Simulation summary

gaseous Y(MeCp)2⁺, singlet, cation of: bis(methylcyclopentadienyl)yttrium / ωB97X-D3(BJ) / shortest Y–C bond length (central atom to ligand) 2.524 Å / longest Y(center)–C(ligand) distance 2.563 Å / MeCp-Y-MeCp angle 138 degrees
alpha-TiAu, geometry optimized at the r²SCAN level / r2SCAN + Boltzmann transport with a constant mean free path (remark: not checked against measurements) / orbital MR (B ⊥ I, Bλ = 100 T nm, three-axis average) 0.25 % / orbital MR (B ⊥ I, Bλ = 1000 T nm, three-axis average) 15 % / longitudinal orbital magnetoresistance Δρ/ρ at Bℓ = 100 T nm, averaged over three axes 0.10 % / longitudinal orbital magnetoresistance Δρ/ρ at Bℓ = 1000 T nm, averaged over three axes 4.7 %
elementary step Ti(NH)Br* → TiBr* + NH* on TiN(100) with mixed N/Ti termination / harmonic transition-state theory on r2SCAN+rVV10//rev-vdW-DF2 (remark: the same calculation in rev-vdW-DF2 missed its lab check on barriers; the saddle has no imaginary mode on a rigid slab) / log10 of the forward rate constant in s⁻¹ at 200 °C -15.5 / log10 of the forward rate constant in s⁻¹ at 300 °C -10.6 / log10 of the forward rate constant in s⁻¹ at 400 °C -7.1 / 300 °C reverse rate constant per site at unit coverages, log10(k/s⁻¹) 9.9
hydrogenated amorphous silicon carbonitride (SiCN:H) with 39% H (modelled as Si36N22C28H54), reaction Si-N + CH3OH → Si-OCH3 + H-N of one molecule with one Si-N bond, at one 1.72 Å bond picked as typical, with the attacked Si bonded to 2 N and 2 C, and the leaving N to 3 Si at angles of 113° and 121° to the bond / transition-state theory on r2SCAN+rVV10 (remark: not checked against measurements; the glass is a bond-switching model; the attacked bond doesn't fully break; no tunnelling or back reaction) / log10 of the frequency factor in s⁻¹ at 25 °C, zero-point term included 12.0 / log10 of the reaction rate constant k in s⁻¹ at 400 °C, starting from the molecular precursor state beside the bond -5.4 / base-10 logarithm of the per-bond reaction rate in s⁻¹ under equilibrium with the gas phase (p = 1 bar, T = 400 °C) -8.0 / log10 of the frequency factor in s⁻¹ at 400 °C, zero-point term included 11.1 / log10 of the reaction rate constant k in s⁻¹ at 900 °C, starting from the molecular precursor state beside the bond 1.4 / base-10 logarithm of the per-bond reaction rate in s⁻¹ under equilibrium with the gas phase (p = 1 bar, T = 900 °C) -2.7
gaseous GaH(OH)⁺, singlet, cation of: hydrido(hydroxo)gallium / ωB97X-D3(BJ) / zero point energy (ZPE) 0.533 eV
amorphous In-Zn oxide (In:Zn = 1:3), Zn atom (bonded to 3 O; to 4 O without the defect; 2.19 Å from the defect) at an O vacancy (charge 0; the missing O was bonded to 4 Zn; nearest metals Zn at 1.5 Å, Zn at 1.9 Å, Zn at 2.2 Å, Zn at 2.3 Å and Zn at 3.3 Å) / HSE06 on r2SCAN geometries (remark: such values missed their lab check; a learned potential made the glass; includes a lasting rearrangement of the glass) / ⁶⁷Zn quadrupolar coupling constant C_Q -15.2 MHz
bare NiSi(010), in the setting Pnma, whose b is the shortest axis, C atom (bonded to 2 H, C and Ga, and to Ni of the surface) of intact adsorbed GaEt3, coverage 0.89 per nm² / r2SCAN+rVV10 (remark: the thin slab distorts; the surface is metastable, as it has a lower form; partly dissociated, with a bond stretched by over 18%; at best metastable, as a reacted form is lower) / min. C-H bond distance 1.10 Å / longest C-H bond distance 1.11 Å / C–C bond length 1.52 Å / bond distance R(C–Ga) 2.34 Å / distance from adsorbate C to the bonded surface Ni atom 2.09 Å / height above the topmost non-hydrogen atom of the adsorbate-free surface 2.2 Å
Si vacancy with added H near the interface of SiO2 on the polar faces of 4H-SiC, 3.2 Å inside 4H-SiC from interface 1, SiO2/4H-SiC on the (0001) Si face / DFT (r2SCAN) (remark: one site in one model; not checked against measurements) / H binding energy at fixed charge state q = -1 (free-atom reference, positive = bound) 4.17 eV / H binding energy at fixed charge state q = -2 (free-atom reference, positive = bound) 4.21 eV / H binding energy at fixed charge state q = -3 (free-atom reference, positive = bound) 4.30 eV / E_bind(H) (isolated-atom reference, exothermic positive, E_F at midgap of 4H-SiC) 4.17 eV / energy cost of removing the bound H as a free atom with E_F at the conduction band edge of 4H-SiC 4.30 eV
dissociation of Al(N(CH3)2)3Cl* into Al(N(CH3)2)3* and Cl* on Al/Rh-terminated RhAl(110) / rev-vdW-DF2 (remark: this method puts whole depositions too far uphill) / ΔE_rxn (species adsorbed separately) -0.21 eV
amorphous In-Ga-Zn oxide (In:Ga:Zn = 4:1:1), O atom (bonded to 1 In and 3 Zn at 1.96 to 2.35 Å), defect-free, quenched sample 3 / r2SCAN with semicore states (remark: such values missed their lab check; a learned potential made the glass) / ¹⁷O quadrupole coupling constant (C_Q) 1.74 MHz
beta-silicon nitride, nitrogen–silicon divacancy, charge +1, spin 1, on the N site with 3 Si at a mean 1.73 Å, about C1 symmetry, nucleus: Si with 4 N at 1.69 to 1.74 Å, 1.69 Å from the atom with the most spin / PBEsol on HSE06 geometries (remark: the isotropic part lacks core polarization) / ²⁹Si Fermi contact term 9.53 MHz / anisotropic ²⁹Si hyperfine constant b (A∥ = a + 2b) -1.12 MHz
clean W(110), reaction HfCpCl3 → Hf(C5H5)Cl2* + Cl* (HfCpCl3 = trichloro(cyclopentadienyl)hafnium) at a full inhibitor layer of bis(dimethylamino)dimethylsilane (bound by SiMe2(NMe2)2 → SiC4H12N* + C2H6N*; 1.3 per nm²), less one molecule per cell,, 1.48 nm² periodic slab model / rev-vdW-DF2//r2SCAN+rVV10 (remark: not checked against measurements) / ΔE_r for forming the adsorbed products from the non-interacting reactants -2.43 eV
complex of two neighboring O_Se defects, one in each Se plane, in free-standing single-layer 2H-WSe2 / hybrid DFT (HSE06) (remark: such sites, shapes and spins missed their lab check) / μ_spin, net, at charge 0 0.0 μ_B
the product complex of the gas-phase ligand exchange ZnCl2 + Al(C2H5)3 → Zn(C2H5)Cl + Al(C2H5)2Cl, singlet / ωB97X-D3(BJ) / separation of the aluminum and chlorine atoms between which the reaction forms a bond 2.28 Å / MBO(Al–Cl) for the bond formed during the reaction 0.63
Ni3Si (space group Pm-3m) / r2SCAN+rVV10//rev-vdW-DF2 / ΔH_f(298 K), harmonic approximation -0.447 eV per atom
the reaction CO* → C* + O* on Ir(111) precovered with 3.9 C per nm², 1.03 nm² cell / optB88-vdW//rev-vdW-DF2 (remark: the same calculation in rev-vdW-DF2 missed its lab check on clean surfaces' barriers; the barrier may be too high, as the path starts above the reactants' lowest state; the search may have missed a lower arrangement of the layer) / intrinsic activation energy of the surface step, from the adsorbed reactant 3.95 eV / E_a,rev (from separately adsorbed products) 1.52 eV / E_TS relative to the gas-phase reactant 1.96 eV / change in transition-state energy from the clean surface, with both energies relative to the gas 0.86 eV
GaN (gallium nitride) (space group P63mc), iron on the gallium sublattice at a threading mixed dislocation with b = 1/3⟨11-23⟩, Burgers vector b = 1/3⟨11-23⟩, ξ ∥ [0001], glide plane (1-100), most stable core structure found, defect spacing of 10.4 Å along the dislocation line / DFT (r2SCAN) (remark: this method missed its lab check in Si; may not be converged with the cell's size) / segregation energy to the dislocation for charge state 0, sign chosen so that positive means attraction 0.86 eV / segregation energy to the dislocation for charge state +1, sign chosen so that positive means attraction 1.66 eV
Ta(CH3O)5 on Al-terminated Al3Ta(110) / detailed balance with unit sticking on RPBE//rev-vdW-DF2 (remark: the same calculation in rev-vdW-DF2 missed its lab check on binding energies; some starts fell apart, so it may be short-lived) / log10(k_des/s⁻¹) at 200 °C 6.7 / log10(k_des/s⁻¹) at 300 °C 9.0 / log10(k_des/s⁻¹) at 400 °C 10.7
CoSi2 (space group Fm-3m), Rh on Si's site / DFT (r2SCAN) (remark: not checked against measurements) / formation energy relative to the most stable Rh site in the extreme Co-rich limit, where a native defect has zero formation energy 1.26 eV / formation energy relative to the most stable Rh site in the extreme Si-rich limit, where a native defect has zero formation energy 2.67 eV / E_f − E_f,min for Rh sites at mid-range chemical potentials 1.96 eV
lithium iridium boride LiIrB (space group Fddd), r2SCAN-optimized geometry with lattice parameters a < b < c / LAK + Boltzmann transport with a constant relaxation time (remark: the same calculation in r2SCAN missed its lab check on Hall coefficients for a constant mean free path) / ordinary Hall effect (OHE) coefficient in a weak a-axis magnetic field at 295 K (negative for electrons) 15.1 ×10⁻¹⁰ m³/C / 295 K ordinary Hall coeff. (low field, B along b, − for electrons, + for holes) 11.6 ×10⁻¹⁰ m³/C / low-field ordinary Hall coefficient R_H at 295 K for B ∥ c -21.9 ×10⁻¹⁰ m³/C / ordinary Hall coefficient R_0 in the weak-field limit at 295 K, averaged over directions (negative for electron-like carriers) 1.60 ×10⁻¹⁰ m³/C
oxygen vacancy (V_O) in amorphous indium gallium zinc oxide with In:Ga:Zn = 2:1:1, 171-atom model no. 7 / HSE06 (relaxed in HSE06) (remark: a learned potential made the glass; not checked against measurements; corrected for the glass's own relaxation) / long-range migration enthalpy E_m from the ground-state site, q = +2 1.22 eV
melt-quenched amorphous InGaZnO4 (quench rate 270 K/ps), O atom (bonded to 1 In and 2 Ga; 3.56 Å from the defect) at interstitial H (charge -1; as H on metal; nearest metals In at 1.8 Å, In at 2.8 Å, Zn at 3.1 Å, Ga at 3.1 Å and Zn at 3.3 Å) / DFT (r2SCAN) (remark: such values missed their lab check; a learned potential made the glass; usually not the lowest form at this charge) / ¹⁷O quadrupole coupling constant (C_Q) 4.95 MHz / electric field gradient asymmetry parameter 0.65
wurtzite-structure (B4) CoO(0001) with 5.7 bridging OH per nm², standing in for the native oxide of cobalt, butylphosphonic acid adsorbed, 1.40 nm² periodic slab model / HSE06-D3(BJ)//r2SCAN+rVV10 (remark: not checked against measurements) / molecular E_ads, negative for exothermic adsorption -2.17 eV
Ge(100)-(2×1), with one OH and one H on each dimer, and every OH on the same side of the row, band of the bend of OH bonded to Ge (the higher in wavenumber of 2 such; 2 modes per cell) at the reacting site after the step O-H* + SiMe3(NMe2) → O-SiMe3* + HNMe2, 1.3 nm² cell / r2SCAN+rVV10 (remark: the product may have lower forms) / intensity-weighted band center in the harmonic approximation 1004 cm^-1 / ω_harm (D in place of H) 740 cm^-1
Zn at the Σ19 (116)[1-10] STGB in bcc Mo, one impurity atom per 0.61 nm² / DFT (r2SCAN) (remark: only its sign was checked against measurements) / free-surface minus interface segregation energy per solute atom (Rice-Wang, negative = embrittling), with the solute at its as-cleaved surface site -0.75 eV / segregation-induced change in ideal work of fracture per unit area, solute staying at its as-cleaved site -0.20 J/m2
the reaction SiI4* → SiI3* + I* on Si-terminated NiSi2(111) / RPBE//rev-vdW-DF2 (remark: an adsorbate has partly split; the reactant is unbound in this method, so this means little; the top lies below the separated reactants or products) / intrinsic activation energy of the surface step, from the adsorbed reactant -0.05 eV
pristine Si(001)(2×1), gain peak (mostly the Si-H stretch of SiH bonded to three Si) in the infrared difference spectrum (after less before, reacting groups only, field normal to the surface, 20 cm-1 line width) of the step SiH4(g) → SiH3* + H* (at neighbouring atoms of two dimers in one row (bare Si and bare Ge)), slab model with a cell area of 2.4 nm² / r2SCAN+rVV10 (remark: not checked against measurements; this method's intensities are noisy on Si and Ge, and weak ones by twofold or more; the product may have lower forms) / ΔI_IR gained per cell (equal-height single line) 8.8 km/mol
gaseous MoO2HCl, name: chlorohydridodioxomolybdenum / r2SCAN-D4//ωB97X-D3(BJ) (remark: not checked against measurements) / ionisation energy (vertical) 11.74 eV / IE_ad (rearranged cation structure) 8.89 eV / vertical EA 1.70 eV / AEA 2.32 eV / anion vertical detachment energy 2.66 eV
GaMe3 adsorbed on 4H-SiC(0001), with one H on each top Si atom, non-dissociative adsorption, θ = 1.02 nm⁻² / rev-vdW-DF2//r2SCAN+rVV10 (remark: not checked against measurements) / ΔE_ads (negative means binding) -0.33 eV
corundum (alumina), N-on-O substitution neighboring H in an interstitial position, charge +1, spin 1/2, about C1 symmetry, nucleus: O with 4 Al at 1.86 to 2.00 Å, 2.68 Å from the atom with the most spin / hybrid DFT (HSE06) / isotropic ¹⁷O HFCC -5.63 MHz / anisotropic ¹⁷O hyperfine coupling constant b (A∥ = a + 2b) -6.61 MHz / ¹⁷O nuclear quadrupole coupling e²Qq/h 2.11 MHz / asymmetry parameter η 0.61 / ∫(ρ↑ − ρ↓) dV over the atom's Voronoi cell 0.036 electrons / PAW-sphere s spin population of the atom 0.001 electrons
VSi2 (vanadium disilicide) (space group P6222), Al-on-Si substitution / DFT (r2SCAN) (remark: not checked against measurements) / formation energy relative to the most stable Al site in the extreme V-rich limit, where a native defect has zero formation energy 0.00 eV / formation energy relative to the most stable Al site in the extreme Si-rich limit, where a native defect has zero formation energy 1.54 eV / E_f − E_f,min for Al sites at mid-range chemical potentials 0.00 eV
In-Ga-Zn oxide (amorphous, 2:1:2 metal atomic ratio), Ga atom (bonded to 4 O; 2.35 Å from the defect) at interstitial H (charge +1; as a hydroxyl; nearest metals Ga at 2.3 Å, Ga at 2.3 Å, Zn at 2.7 Å, In at 2.8 Å and Zn at 3.0 Å) / DFT (r2SCAN) (remark: not checked against measurements; a learned potential made the glass; without the cell's charged background, about 0.2 eV higher per unit of positive charge; with the core hole its sign may differ) / ΔE_B(Ga 1s, initial state) with respect to the pristine-film Ga average 0.09 eV / initial-state ΔBE(Ga 1s) vs. the same atom without the defect 0.23 eV